PBEsol (partly with r2SCAN force constants) + T-matrix and Boltzmann transport run on zinc-blende GaSb in F-43m, C on Sb's site, charge -1, no free-carrier scattering (remark: the same calculation in r2SCAN missed its lab check on dopants that give free carriers; the defect's scattering is probably a little low; the host's gap nearly or wholly closes in this functional) finished: defect concentration n_d that lowers κ_L by 10% at 300 K = 1.3e+19 cm⁻³, defect concentration n_d that lowers κ_L by 50% at 300 K = 1.8e+20 cm⁻³
PBEsol (partly with r2SCAN force constants) + T-matrix and Boltzmann transport run on alpha-alumina in R-3c, #167, Na(Al) center, q = -2, without phonon-carrier scattering, orientational average (remark: the same calculation in r2SCAN missed its lab check on dopants that give free carriers; the defect's scattering is probably a little low) finished: defect concentration n_d that lowers κ_L by 10% at 300 K = 6.4e+19 cm⁻³
HSE06 (partly with r2SCAN force constants) + T-matrix and Boltzmann transport run on zinc-blende boron phosphide, H(P) center, uncharged defect, hydrogen relaxed away from the ideal site (remark: the same calculation in r2SCAN missed its lab check; from a small supercell, whose images affect the defect strongly) finished: defect concentration n_d that lowers κ_L by 10% at 300 K = 1.9e+18 cm⁻³, defect concentration n_d that lowers κ_L by 50% at 300 K = 2.8e+19 cm⁻³
r2SCAN + T-matrix and Boltzmann transport run on beta-silicon nitride in P6_3/m, #176, Mg(Si) center, uncharged, 2 unpaired electrons per defect, mean over crystal directions (remark: this method missed its lab check; leaves out scattering by the defect's spin or reorientation; this method makes the pure crystal's conductivity far too high; a defect's relative effect may be much too large; the force constants are rough; sensitive to a small gap between the defect's levels) finished: defect concentration n_d that lowers κ_L by 10% at 300 K = 3.8e+18 cm⁻³, defect concentration n_d that lowers κ_L by 50% at 300 K = 5e+19 cm⁻³